First-principles data

compound; space group; method; result; measured
Bi₂AsS₂; C2/m; r2SCAN+rVV10; volume 25.7 Å³/atom; -
wurtzite HgS; P63mc; DFT-PBEsol; "density 7.62 g/cm³; energy above competing phases -140 meV/atom; states at Fermi level 0.01 per eV per atom"; HgS (phase not stated): density 7.73 g/cm³